Calculated properties

tetragonal YZr2N3 [I4/mmm, No. 139] was studied in r²SCAN, where its energy of formation equals -1.92 eV per atom.